Calculations on β-Ga2O3:Zr (C2/m) with [Zr] = 3.2×10²¹ cm⁻³ (8.33% of the Ga sites) (periodic array of neutral dopants, site beside 6 O, at the undoped r2SCAN lattice, no spin-orbit coupling) with DFT-r2SCAN (remark: not checked against measurements) yield a mean energy of the lowest Zr d level in the conduction band (above the valence band edge) of 5.13 eV, a bottom of the lowest Zr d level in the conduction band (above the valence band edge) of 4.89 eV, a top of the lowest Zr d level in the conduction band (above the valence band edge) of 5.22 eV, a filling of the lowest Zr d level in the conduction band of 4 % and a share on Zr of the lowest Zr d level in the conduction band of 64 %. With LAK on r²SCAN geometries, we obtain for SnO2 (space group P42/mnm) with 3.12% of the Sn atoms replaced by Zr (8.6×10²⁰ cm⁻³) (periodic array of neutral dopants, at the undoped r2SCAN lattice, no spin-orbit coupling) (remark: not checked against measurements) a mean energy of the lowest Zr d level in the conduction band (above the valence band edge) of 4.65 eV, a bottom of the lowest Zr d level in the conduction band (above the valence band edge) of 4.57 eV, a top of the lowest Zr d level in the conduction band (above the valence band edge) of 4.86 eV, a filling of the lowest Zr d level in the conduction band of 0.0 % and a share on Zr of the lowest Zr d level in the conduction band of 60 %.